First-principles data

* cubic BRu3U in Pm-3m, #221: r²SCAN ρ 12.70 g/cm³, energy relative to competing phases 57 meV per atom, E$_{coh}$ per atom 6.54 eV per atom, DOS at the Fermi level 0.85 per eV per atom
* CsCl-type MgRh in Pm-3m: r²SCAN ρ 7.16 g/cm³, energy relative to competing phases -60 meV per atom, E$_{coh}$ per atom 4.04 eV per atom, DOS at the Fermi level 0.45 per eV per atom
* CuTiS$_{2}$ in Pm, monoclinic: r²SCAN+rVV10 ρ 4.40 g/cm³, E$_{coh}$ per atom 4.89 eV per atom, DOS at the Fermi level 0.199 per eV per atom
* ScS in P$\bar{6}$m2, hexagonal: r²SCAN ρ 3.51 g/cm³, energy relative to competing phases 109 meV per atom, E$_{coh}$ per atom 5.51 eV per atom, DOS at the Fermi level 0.28 per eV per atom; vs measured: ScS (Fm-3m): density 3.66 g/cm³ (x-ray)